Calculated properties

Cr/o-Hf0.5Zr0.5O2/Cr stack in short circuit ((001)-oriented Pca2_1 film, (110)-oriented metal), 8 cation planes thick, ordered alloy, bcc Cr strained to fit the film, abrupt single-domain model, polarization counted from cubic fluorite, polarized from bottom to top, with one O moved from the film's outermost layer into the electrode at the bottom interface, one per 79 Å², neutral cell by r²SCAN+rVV10 (remark: not checked against measurements; the electrode is strained by up to 5.4%) -> distance from the emptied site to the nearest Zr (after relaxation) 2.48 Å, distance from the emptied site to the nearest O (after relaxation) 2.58 Å, distance from the emptied site to the nearest Hf (after relaxation) 1.94 Å, distance from the emptied site to the nearest Cr (after relaxation) 1.65 Å, distance from the moved O to the nearest O (after relaxation) 2.62 Å, distance from the moved O to the nearest Cr (after relaxation) 1.88 Å